compound & space group & case & theory & remark & work function [eV] \\
\hline
Ni5Ru(0 1 0) surface & #59 & film thickness 15.0 Å & DFT (r2SCAN) & - & 4.53 \\
PtRh2Ru(1 0 0) surface & #139 & film thickness 5.7 Å & optB86b-vdW & - & 5.25 \\
NiPd2Sc3(10-10) surface & #164 & film thickness 11.8 Å & SG4 & - & 3.23 \\
In2Mg(0 1 0) surface & #8 & film thickness 5.0 Å & WC & - & 3.70 \\
SrNiCuSi & R3m & (11-20) surface, 6.1 Å film & optPBE-vdW & - & 3.52 \\
MoTaHf2Si2(1 0 0) surface & #31 & film thickness 5.3 Å & hybrid DFT (HSE06) & - & 3.85 \\
IrNi3B2 & C2/m & (110) surface, 10.1 Å film & DFT (PBEsol) & - & 5.17 \\
AlZnPdTi(1 1 0) surface & #216 & film thickness 4.4 Å & hybrid DFT (HSE06) & - & 4.31 \\
Au8Sn & I4/mmm & (100) surface, 8.8 Å film & hybrid DFT (HSE06) & - & 4.91 \\
In3Se & R-3m & (10-10) surface, 5.7 Å film & DFT-LDA & - & 4.17 \\
HfSbTe(1 0 0) surface & #71 & film thickness 5.8 Å & DFT (PBEsol) & doubtful & 3.97 \\
Mn3N & - & slab cut parallel to the (11-20) plane, thickness ~8 Å, Re replacing the outermost Mn atoms & hybrid DFT (HSE06) & - & 4.62 \\
RuNbO4 & P-421m & (100) surface, 9.6 Å film & DFT (r2SCAN) & - & 6.31 \\
AlIn2NiIr2Ti3(0 1 0) surface & #38 & film thickness 12.6 Å & hybrid DFT (HSE06) & - & 4.34 \\
HfPt2 & - & (101) film, about 13 Å thick ({301} on the underlying tetragonal axes), with Pd for the outermost Pt & DFT (PBEsol) & - & 4.54 \\
InAuMgCa & - & slab cut parallel to the (110) plane, thickness: approx. 12 Å, indexing: ordered cell, substitution: Zn for outermost In & hybrid DFT (HSE06) & - & 3.72 \\
Sn2Pd8Pt & - & slab cut parallel to the (001) plane, around 12 Å in thickness, indices relative to the ordered structure's axes & DFT (r2SCAN) & - & 4.83 \\
AuPd2Y3Mg3 & - & slab cut parallel to the (10-10) plane, around 13 Å in thickness, indices relative to the ordered structure's axes & DFT (PBEsol) & - & 3.28 \\
MgZnGa & P-6m2 & (11-20) surface, 6.5 Å film & r2SCAN+D3(BJ) & - & 4.24 \\
Pd5Se(1 0 0) surface & #12 & film thickness 7.7 Å & DFT-LDA & - & 5.10 \\
LaPd4Sn6 & - & (001) film, about 10 Å thick (on the ordered crystal's own axes) & hybrid DFT (HSE06) & - & 4.51 \\
Sc6SiTe5(0 1 0) surface & #12 & film thickness 18.3 Å & optPBE-vdW & - & 3.61 \\
RhMg2 & - & slab cut parallel to the (110) plane, thickness ~11 Å, Ti replacing the outermost Mg atoms & DFT (r2SCAN) & - & 4.35 \\
Zn2Au5(0 0 1) surface & #15 & film thickness 7.3 Å & DFT (r2SCAN) & - & 4.92 \\
Ti6Al2O & P-3m1 & (10-10) surface, 9.9 Å film & DFT (PBEsol) & - & 4.11 \\
L21 AlAu2Sc(1 1 0) surface & - & film thickness 9.2 Å & vdW-DF-cx & - & 3.88 \\
Sn4Ag3(0 0 1) surface & #12 & film thickness 11.1 Å & hybrid DFT (HSE06) & - & 4.13 \\
W4Pt5Cu & P4/mmm & (101) surface, 10.8 Å film & HISS & - & 4.83 \\
Pt2GdSi2(1 0 0) surface & #129 & film thickness 4.2 Å & DFT (PBEsol) & - & 4.34 \\
ScPt2Si & Cmcm & (010) surface, 9.8 Å film & DFT (r2SCAN) & - & 3.62 \\
vanadium aluminum carbide & - & slab cut parallel to the (11-20) plane, thickness: approx. 7 Å, indexing: ordered cell, substitution: Sn for outermost Al & DFT-LDA & - & 4.15 \\
Ga2In4Sr3(0 1 0) surface & #12 & film thickness 7.3 Å & DFT (PBEsol) & - & 3.55 \\